Calculated properties

Within HSE06, the (11-20) surface of InGaSb2 (P3m1) (6.7 Å film) is found to have an ionization potential of 5.3 eV.
A neutral Li interstitial in YSc5N6 (P-3m1) (36-atom cell) was studied in r2SCAN, where its largest shift of a host atom equals 0.214 Å.
A two-dimensional (2D) nanosheet of orthorhombic Bi2Se3 (Pnma) (number of layers: 2) was studied in PET-OMAD-S+D3(BJ) (machine-learned potential), where its cleavage energy equals 1.0 J/m².
6H-SiC (P6_3mc) was studied in r2SCAN, where its calculated widest gap near the Fermi level equals 2.393 eV and its calculated gap between filled and empty levels equals 2.393 eV. Experiment gives SiC (P63mc) a band gap of 3.02 eV (6H, indirect).
Within LDA, a two-dimensional (2D) nanosheet of Ga1 In3 S1 Se3 (Cm) (1-layer slab) (remark: doubtful) is found to have an ionization potential of 6.0 eV.
Within LDA, the (110) surface of LaLuN2 (P4/mmm) (5.0 Å film) is found to have an electron affinity of 2.4 eV.
Ba1 Si1 (Cmcm) was studied in r2SCAN (remark: doubtful), where its mean Fermi velocity equals 3.011 10⁵ m/s.
The (100) surface of Ag1 As2 Cu1 S2 (Pmn2_1) (film thickness 7.8 Å) was studied in PBE, where its surface energy equals 0.3 J/m².
Within PBEsol, the (100) surface of rutile VO2 (P4_2/mnm) (film thickness 11.3 Å) is found to have a density of states within about 0.2 eV of the Fermi level of 0.473 states/eV per atom, a spin polarisation near the Fermi level of 80.84 % and a largest spin moment on one atom of 1.262 μB.
Ba3 Ge2 Pb7 (C2/m) was studied in PET-OMAD-S (machine-learned potential) (remark: doubtful: the cell and its end members may not have kept one structure), where its energy of mixing from BaPb3 and BaGe3 in the R-3m structure equals 30.73 meV/atom.
Within PBE0, RuGe (Pm-3m) is found to have a calculated gap between filled and empty levels of 0.000 eV.
In1 Na1 Pb1 Pt1 (F-43m) was studied in PBEsol, where its lattice constant a equals 6.869 Å, its density equals 11.07 g/cm³, its mean distance to the nearest neighbour equals 2.974 Å and its shortest distance between two atoms equals 2.974 Å.